Calculated properties

## adsorbate-free β-Ga2O3(010), reaction GaCl3(py)2* + 3 H* (on O) → Ga vacancy holding 3 H + GaCl3(py)2(g) (py = pyridine) at a top Ga atom (originally bonded to 3 O), 1.37 nm² cell
RPBE//r²SCAN+rVV10 results
remark: not checked against measurements; a state may be metastable; crowded by its periodic images; the surface is metastable, as it has a lower form
energy change on desorption of the etch product: -0.29 eV

## fluorinated wurtzite ZnO(10-10), with 11.9 F per nm², reaction Zn* + 2 F* → Zn vacancy + ZnF2(g) at a top Zn atom (originally bonded to 4 F and 1 O), 1.34 nm² cell
HSE06-D3(BJ)//r²SCAN+rVV10 results
remark: not checked against measurements; the surface is metastable, as it has a lower form
energy change on desorption of the etch product: 2.60 eV